{"formula": "calcium magnesium silicide(210)", "sg": "Pnma", "xc": "r2SCAN", "surface formation energy [J m⁻²]": 0.94}
{"formula": "Mn2B3", "sg": "Cmcm", "case": "(151) surface", "xc": "r2SCAN", "surface formation energy [J m⁻²]": 2.05}
{"formula": "AgCdAlTe3(51-2)", "sg": "Cm", "xc": "r2SCAN+rVV10", "surface formation energy [J m⁻²]": 0.40}
{"formula": "Cu2ZrSn", "sg": "P63/mmc", "case": "(20-23) surface", "xc": "r2SCAN", "surface formation energy [J m⁻²]": 1.55}
{"formula": "CaIr2Ge2(001)", "sg": "I4/mmm", "xc": "r2SCAN", "surface formation energy [J m⁻²]": 1.03}
{"formula": "HoTa7O19", "sg": "P-6c2", "case": "(10-10) surface", "xc": "r2SCAN", "surface formation energy [J m⁻²]": 1.22}
{"formula": "wurtzite magnesium telluride(11-20)", "xc": "r2SCAN", "surface formation energy [J m⁻²]": 0.35}
{"formula": "Ba4Nb4O11(113)", "sg": "P4/mmm", "xc": "r2SCAN", "surface formation energy [J m⁻²]": 1.41}
{"formula": "cryolite-type Na3ScCl6(11-1)", "xc": "r2SCAN", "surface formation energy [J m⁻²]": 0.25}
{"formula": "HgBeTe2(103)", "sg": "I-42d", "xc": "r2SCAN+rVV10", "surface formation energy [J m⁻²]": 0.51}
{"formula": "half-Heusler ZrCoSb", "sg": "F-43m", "case": "(110) surface, no spin", "xc": "r2SCAN", "surface formation energy [J m⁻²]": 1.86}
{"formula": "zirconium triselenide(10-3)", "sg": "P2_1/m", "xc": "r2SCAN+rVV10", "surface formation energy [J m⁻²]": 0.33}
{"formula": "Hf5Co(113)", "sg": "Cmcm", "case": "nonmagnetic calculation", "xc": "r2SCAN", "surface formation energy [J m⁻²]": 2.06}
{"formula": "CoIr5(131)", "sg": "Cmmm", "xc": "r2SCAN", "surface formation energy [J m⁻²]": 2.43}
{"formula": "ullmannite-type IrSbS(211)", "xc": "r2SCAN", "remark": "may be polar", "surface formation energy [J m⁻²]": 1.57}
{"formula": "half-Heusler TiFeSb(110)", "xc": "r2SCAN", "surface formation energy [J m⁻²]": 1.52}